{"formula": "CaSnSe2", "sg": "R-3m, No. 166", "xc": "HSE06", "theoretical minimum direct energy gap [eV]": 1.431}
{"formula": "Cs3PS3", "sg": "R3m", "case": "-1.5% uniaxial strain along [1-100]", "xc": "HSE06", "theoretical minimum direct energy gap [eV]": 3.471, "energy difference ΔE with respect to the unstrained lattice [meV/atom]": 0.355, "uniaxial stress (tension positive) [GPa]": -0.170}